Computed values

polar o-phase (Pca21) HfO2 (001) film with 6 layers of metal ions and vacuum on both sides, polar axis c, 1×2 cell, with 2 × (OH⁻ added on the positive face and H⁺ added on the negative face), doped with 1 N for O and 1 F for O per 52 Å² cell, dopants in the outermost cation layer at the polarization's negative face by one-shot HSE06 on r2SCAN+rVV10 orbitals and geometries (remark: the same calculation in r2SCAN+rVV10 missed its lab check) -> dopant E_seg vs. mid-film position (favorable if negative) -1.628 eV per N
polar o-phase (Pca21) Hf0.5Zr0.5O2 (001) film with 6 layers of metal ions and vacuum on both sides, polar axis c, Hf and Zr in alternate planes, 1×2 cell, with 2 × (OH⁻ added on the positive face and H⁺ added on the negative face), doped with 2 N for O and 1 O vacancy per 53 Å² cell, dopants in the outermost cation layer at the polarization's negative face by r2SCAN on r2SCAN+rVV10 geometries (remark: the same calculation in r2SCAN+rVV10 missed its lab check; includes a lasting rearrangement of the host; includes the doped film's leaving its phase with the dopants in the middle) -> dopant E_seg vs. mid-film position (favorable if negative) -0.646 eV per N